[PBEsol] In2SbAl2P5 [I-4m2], at the lattice parameters of In2GaAl2P5: computed band gap = 0.00 eV
[r²SCAN+rVV10] PbAg2C2O6 [P-3], at the lattice parameters of CaAg2C2O6: mean distance to the nearest neighbour = 1.568 Å, mean distance from the Pb site to its 6 nearest neighbours = 2.470 Å
[r²SCAN+D3(BJ)] fluorotribromomethane [Pnma], under an applied pressure of 4.5 GPa: volume = 20.8 Å³/atom
[PBE0] HfOI2 [R3m], under an applied pressure of 0.5 GPa: computed band gap = 2.51 eV
[PET-OMat-S (machine-learned potential)] Fe3CoPt4Ni4 [Pmm2], shear strain of +3.6% between the [001] and [100] directions: energy relative to the unstrained cell = 6.466 meV/atom, shear stress = 4.492 GPa
[MACE-MPA-0 (machine-learned potential)] B2PAs [R3m], -1.2% equibiaxial strain in (10-10): volume = 12.6 Å³/atom
[PBEsol+DMFT] V3Te2Se4 [Cm], uniaxial strain ε = +1% along [010]: largest lasting moment of a d shell in the paramagnet = 0.608 μB, largest instantaneous moment of a d shell = 1.968 μB, mass enhancement of the quasiparticles = 1.465
[HSE06] L10 VRh, under an applied pressure of 9 GPa: density of states within about 0.2 eV of the Fermi level = 0.746 states/eV per atom, mean Fermi velocity = 6.187 10⁵ m/s